Within r2SCAN, CsCl-type HgMn (Pm-3m) (remark: doubtful: it includes the strain energy of another functional's geometry) is found to have an E_form of 0.0 eV per atom. When it is measured, the formation enthalpy is -1 kcal/mol.
Co4MnW3P4 (Pm) (biaxial ε∥ = -0.8%, (010) plane) was studied in MACE-MPA-0 (machine-learned potential), where its ΔE vs. the undeformed cell equals 1.639 meV/atom and its direction-averaged in-plane stress σip (positive for tension) equals -2.881 GPa.